Simulation summary

At the r²SCAN level, TiFe2La2Ca2KSbO12 [P2_1] shows a net spin moment of 0.00 μB per atom.

At the r²SCAN level, Nb2KCS2 [R-3m] shows a net spin moment of 0.00 μB per atom.